Formula & Case & Method & Remark & Result \\
\hline
isolated neutral P–Sr diatomic system & for the lowest-energy unrestricted determinant found & scalar-relativistic r2SCAN & - & N$_{α}$ − N$_{β}$ at R = 1.1 Å 1; N$_{α}$ − N$_{β}$ at R = 1.2 Å 1; N$_{α}$ − N$_{β}$ at R = 1.3 Å 1; N$_{α}$ − N$_{β}$ at R = 1.4 Å 1; N$_{α}$ − N$_{β}$ at R = 1.5 Å 1; N$_{α}$ − N$_{β}$ at R = 1.6 Å 1 \\
gas-phase silyl group transfer between WCl$_{5}$ and SiH$_{2}$Cl$_{2}$ producing W(SiHCl$_{2}$)Cl$_{4}$ and HCl & - & ωB97M-V//ωB97X-D3(BJ) & not checked against measurements; strong spin-orbit coupling is left out & enthalpy change of the reaction at 298 K 61.3 kJ/mol; Δ$_{r}$G(100 °C, 1 bar) 66.6 kJ/mol; Δ$_{r}$G(200 °C, 1 bar) 68.1 kJ/mol; Δ$_{r}$G(300 °C, 1 bar) 69.5 kJ/mol; Δ$_{r}$G(400 °C, 1 bar) 70.8 kJ/mol \\
the reaction AlH(CH3)* → AlH* + CH3* on Al-terminated RuAl(100) & - & harmonic transition-state theory on rev-vdW-DF2 & this method missed its lab check on barriers & log10 of the forward rate coefficient in s⁻¹ at 200 °C 8.2; log10 of the forward rate coefficient in s⁻¹ at 300 °C 9.0; log10 of the forward rate coefficient in s⁻¹ at 400 °C 9.5; log10 of the reverse rate constant in s⁻¹ at 300 °C, per site at unit coverages 9.5 \\
isolated neutral Cs–Os diatomic system & lowest-lying state found, measured from the free-atom dissociation limit & scalar-relativistic CCSD(T) & not checked against measurements; lacks spin-orbit coupling, which matters here & energy relative to the separated atoms at R = 1.2 Å 139.0 eV; energy relative to the separated atoms at R = 1.3 Å 90.27 eV; energy relative to the separated atoms at R = 1.4 Å 58.41 eV; energy relative to the separated atoms at R = 1.5 Å 37.77 eV; energy relative to the separated atoms at R = 1.6 Å 24.01 eV; energy relative to the separated atoms at R = 1.8 Å 8.977 eV \\
amorphous Si$_{3}$N$_{4}$ surface with 4.3 NH$_{2}$ nm⁻² and 4.3 NH nm⁻² & Mo(C6H6)2 adsorbed on a full inhibitor layer of acetic acid (bound by AcOH + NH2* → C2H3O2* + NH3; 4.3 per nm²), 1.16 nm² supercell & transition-state theory on HSE06-D3(BJ)//r2SCAN+rVV10 & not checked against measurements; a structure isn't fully relaxed; one patch of a glass that a learned potential made; the slab has a lower form; with estimated vibrations & Arrhenius parameter E$_{a}$ of molecular desorption at 250 °C 0.64 eV; common logarithm of k$_{des}$ in s⁻¹ for the molecularly adsorbed species leaving intact at 150 °C 8.7; common logarithm of k$_{des}$ in s⁻¹ for the molecularly adsorbed species leaving intact at 250 °C 10.2; common logarithm of k$_{des}$ in s⁻¹ for the molecularly adsorbed species leaving intact at 350 °C 11.2 \\
polar Pca2₁ phase of ZrO$_{2}$ with 12.5 cat.% Al and 12.5 cat.% Nb & no applied stress, one SQS realization with cell contents Zr$_{24}$Al$_{4}$Nb$_{4}$O$_{64}$ & DFT (PBEsol) & not checked against measurements & ε$_{∞}$ (mean) 5.46 \\
H$_{3}$PO$_{4}$ attack on a Ga(OH)$_{2}$(H$_{2}$O)-AsH$_{2}$ cluster representing GaAs with Ga–As bond rupture in aqueous medium & 2 added explicit waters, c(etchant) = 1 mol/L, via initial addition of the new group to the metal & ωB97M-V/SMD//B3LYP-D4 & this method missed its lab check; includes the metal's uptake of water; the metal may hold too few waters & electronic energy ΔE of the product complex referenced to the free reactants -75.6 kJ/mol \\
COOH* dissociation to COH* + O* at the (111) surface of rhodium & - & rev-vdW-DF2 & - & O-C bond length in the transition state (breaking bond) 1.83 Å; ν$_{imag}$ of the transition state (magnitude, slab frozen) 546 1/cm; Q$_{ads}$^TS (Bader, net) -0.65 e; ZPE(TS) − ZPE(reactant state) -0.09 eV \\
amorphous 1:2:1 indium-gallium-zinc oxide & O atom (bonded to 3 Ga; 3.73 Å from the defect) at interstitial H (charge -1; as a hydroxyl; nearest metals Ga at 2.3 Å, In at 2.4 Å, Ga at 2.6 Å, Zn at 2.6 Å and In at 2.6 Å) & DFT (r2SCAN) & not checked against measurements; a learned potential made the glass; metals trap two of the electrons, and in HSE06 such forms are almost never as stable as charge +1; includes a lasting rearrangement of the glass; without the cell's charged background, about 0.2 eV higher per unit of positive charge; with the core hole its sign may differ & O 1s XPS binding energy shift (initial-state approximation) referenced to the mean of all O sites in the defect-free film -0.38 eV; initial-state O 1s core-level binding energy shift relative to the same atom in the defect-free structure -0.50 eV \\
bare NiAl(110) surface & Ti atom (bonded to 4 O, and to Ni of the surface) of intact adsorbed Ti(OMe)4, adsorbed at an areal density of 1.08/nm² & PBEsol ΔSCF on r2SCAN+rVV10 geometries & not checked against measurements; less sure for a transition metal in a compound & core-level Ti 2p3/2 binding-energy shift (relative to Ti bonded to 4 O in gaseous Ti(OMe)4, after adding the adsorbate-free surface's work function) -2.10 eV \\
(Zn, Ta)-codoped w-AlN with Zn on 16.7% and Ta on 8.33% of cation sites & σ = 0, monodomain, single SQS configuration, Al$_{36}$Zn$_{8}$Ta$_{4}$N$_{48}$ & DFT (PBEsol) & not checked against measurements & piezoelectric coefficient e$_{33}$ 1.63 C/m²; piezoelectric coefficient e$_{31}$ -0.54 C/m²; piezoelectric coefficient e$_{15}$ -0.29 C/m²; effective piezoelectric stress coefficient e$_{31}$,f of a clamped film -1.15 C/m² \\
the gas-phase dissociative ionization e⁻ + Cu(nacnac)(PH3) → Cu(nacnac) + PH3⁺ + 2 e⁻ & nacnac: N,N'-dimethyl-2,4-pentanediiminato & PBE0-D3(BJ)//ωB97X-D3(BJ) & not checked against measurements & thermochemical reaction threshold ΔE(0 K) 10.87 eV \\
baddeleyite (zirconium oxide) & F at an interstitial site (F$_{\mathrm{i}}$), charge state -1 & DFT (r2SCAN) & - & Bader charge on a single O atom at 2.5 Å from the defect centre -1.35 e; Bader charge on a single O atom at 2.6 Å from the defect centre -1.30 e; Bader charge on a single O atom at 2.8 Å from the defect centre -1.36 e; Zr Bader charge averaged over 2 atoms located 3.1 Å from the center of the defect 2.66 e; O Bader charge averaged over 2 atoms located 3.1 Å from the center of the defect -1.37 e; Bader charge on a single Zr atom at 3.3 Å from the defect centre 2.65 e \\
H-terminated Ge(001)-(2×1) except at the reaction site & reaction Si2H6(g) → SiH3* + SiH3* (dissociative adsorption; SiH3 goes to the Ge atom and SiH3 to the Sn atom) at the two atoms of one dimer (bare Ge and bare Sn), 2.56 nm² surface cell & RPBE//r2SCAN+rVV10 & not checked against measurements & adsorption energy before reaction, E(adsorbed) − E(separated) 0.21 eV; reaction energy relative to the separated reactants -0.92 eV \\
lone Cu atom on unsupported monolayer 1H-MoS$_{2}$ with one S vacancy on the upper face, under 6% in-plane biaxial tension & - & HSE06+rVV10 on r2SCAN+rVV10 geometries & not checked against measurements; from below, a trap on the path costs more to leave & ΔE‡ for downward passage through the sheet, relative to the landing site on the upper face 0.51 eV; crossing barrier from the lower face to the upper face, with the landed adatom as initial state 0.05 eV \\
Ge$_{0.875}$Sn$_{0.125}$(001) 2×1 surface with spectator H adatoms away from the reaction site, its in-plane lattice fixed to that of Ge (−1.9% strain) & reaction Cl* + H* → HCl(g) (recombinative desorption) at the two atoms of one dimer (Ge-Cl and Ge-H), 2.56 nm² surface cell & r2SCAN+rVV10 & one random arrangement of the alloy & d(Cl–H) at the TS (bond formed) 1.40 Å; d(Ge–H) at the TS (bond cleaved) 2.12 Å; d(Ge–Cl) at the TS (bond cleaved) 2.69 Å; lower bound on the TS imaginary frequency 102 1/cm \\
the reaction CCH2CH2CCCH2CHC* → CCH2CH2C* + CCH2CHC* on Ir(211) precovered with 3.7 O per nm² & 1.09 nm² cell & optB88-vdW//rev-vdW-DF2 & not checked against measurements; the layer rearranges into a higher form than its reference, and a lower one may exist & ΔE of reaction with adsorbates at infinite separation -0.39 eV \\
gas-phase dissociative ionization e⁻ + ZrMeCl → ZrMe + Cl⁺ + 2 e⁻ & - & PBE0-D3(BJ)//ωB97X-D3(BJ) & not checked against measurements; a ground state's spin is unsure & thermochemical reaction threshold ΔE(0 K) 18.27 eV \\
amorphous Al$_{2}$O$_{3}$ film surface with an areal OH density of 7.2/nm² & reaction acetone → acetone* (bound by its C and its O), 1.11 nm² periodic slab, gas held at 10 Pa & transition-state theory on rev-vdW-DF2//r2SCAN+rVV10 & this method missed its lab check on sticking probabilities; a lower path may exist; includes a surface proton's move; one patch of a glass that a learned potential made; the slab has a lower form & Arrhenius activation energy for reaction from the adsorbed state (250 °C) 1.10 eV; log k (base 10, k in s⁻¹) for the surface reaction from the adsorbed state at 250 °C 1.4; log10 of the forward turnover frequency in s⁻¹ at 250 °C, neglecting the reverse reaction -3.3 \\
SiC (polytype 3C, space group F-43m, dopant In, C-site dopant occupancy 3.12%, concentration 1.5×10²¹ cm⁻³) & periodic dopants in the neutral charge state, lattice vectors of the r2SCAN-relaxed undoped host, spin-orbit effects omitted & TASK on r2SCAN geometries & not checked against measurements & calculated mean energy of the lowest majority-spin impurity band in the gap (above the valence band edge) 1.40 eV; calculated bottom of the lowest majority-spin impurity band in the gap (above the valence band edge) 1.25 eV; calculated top of the lowest majority-spin impurity band in the gap (above the valence band edge) 1.92 eV; degree of filling of the lowest majority-spin impurity band in the forbidden gap 100 %; share on In of the lowest majority-spin impurity band in the gap 32 %; share on In's neighbors of the lowest majority-spin impurity band in the gap 26 % \\
a free-standing (110) film of 10 cation layers cut from rock salt (Fm-3m) AlN & bare & r2SCAN+rVV10 & not checked against measurements & effective CN in cation plane 1, numbered from the surface inward and averaged over both faces 3.9; effective CN in cation plane 2, numbered from the surface inward and averaged over both faces 5.75; effective CN in cation plane 3, numbered from the surface inward and averaged over both faces 6.0; effective CN in cation plane 4, numbered from the surface inward and averaged over both faces 6.0; effective CN in cation plane 5, numbered from the surface inward and averaged over both faces 6.0 \\
gaseous TiHF & name: fluorohydridotitanium & ωB97X-D3(BJ) & - & energy of zero-point vibrations 0.165 eV \\
OH-covered a-SiO$_{2}$ with 4.1 OH nm⁻² & reaction O-H* + SiH2(NHtBu)2 → O-SiH2(NHtBu)* + tBuNH2 (first ligand exchange), 1.45 nm² surface cell & r2SCAN+rVV10 & one patch of a glass that a learned potential made & Si-O bond length of the newly formed bond in the product 1.67 Å \\
fluorinated MgO(111), with 13.1 bridging F per nm² & surface O atom (bonded to 3 Mg, and to O of the adsorbate; 2.7 Å below the adsorbate-free surface's top heavy atom) beside adsorbed atomic O, adsorbed at an areal density of 1.09/nm² & r2SCAN+rVV10 & a bond of the surface opens & O-Mg bond distance 1.93 Å; oxygen–oxygen bond length to the adsorbed species 1.42 Å \\